We ran MACE-MPA-0 (machine-learned potential) on AgAuGa2O4 in P-6m2, no. 187 and found that its bulk modulus is 135 GPa.